Simulation summary

According to HSE06 ΔSCF on r2SCAN+rVV10 geometries, a Zr atom (in C6H20HfN3O3Zr; bonded to 2 O and 3 N) of the adsorbed product of the step Hf-O-H* + Zr(NMe2)4 → Hf-O-Zr(NMe2)3* + HNMe2 (earlier: HfCl4 binds at O-H and loses Cl as HCl, then H2O replaces the grafted group's Cl with OH, releasing HCl (three times)) on α-cristobalite SiO2(101) with 4.9 single silanols per nm² (coverage 0.61 per nm²) (remark: not checked against measurements; the product may have lower forms; less sure for a transition metal in a compound) has a core-level Zr 3d5/2 binding-energy shift (relative to Zr bonded to 4 N in gaseous Zr(NMe2)4) of 0.70 eV.

According to r2SCAN+rVV10//rev-vdW-DF2, CH3C/IrSi(011), Si-terminated (axes b < a < c) (lateral cell area: 1.57 nm²) (remark: not checked against measurements) has an average formation energy per adsorbed species at 0.6 per square nanometre, relative to CH4 and H2 in the gas phase of 2.35 eV and an average formation energy per adsorbed species at 2.5 per square nanometre, relative to CH4 and H2 in the gas phase of 2.31 eV.

At the r2SCAN+rVV10//rev-vdW-DF2 level, cyclic CH(SiCl2)CHCHCHCH adsorbed on Si-terminated NbSi2(10-12) (remark: the same calculation in rev-vdW-DF2 missed its lab check) shows an energy of formation from HCl(g), SiH4(g), CH4(g) and H2(g) of 3.21 eV.

According to DFT-r2SCAN, a free-standing 1.82 nm thick (110) film of nickel monoaluminide (NiAl) (Pm-3m) (9-atomic-layer slab, ordered O adsorption on the top side at a coverage of 8.6 × 10¹⁴ atoms/cm², conduction along [001] at 300 K) (remark: not checked against measurements) has a width-normalized ballistic conductance at ΔEF = -0.2 eV of 18.6 G₀/nm, a width-normalized ballistic conductance at ΔEF = -0.1 eV of 20.0 G₀/nm, a width-normalized ballistic conductance at ΔEF = +0.1 eV of 18.9 G₀/nm and a width-normalized ballistic conductance at ΔEF = +0.2 eV of 18.3 G₀/nm.